{"compound": "FeCoGe2", "space_group": "P21", "method": "PBEsol", "average of the 13 shortest interatomic distances from the Ge site [Å]": 2.639}